Simulation summary

| compound | space group | system | theory | IP [eV] |
|---|---|---|---|---|
| BiAs3S6 | P21/m | sheet, 2 layers | HSE06+D3 | 5.60 |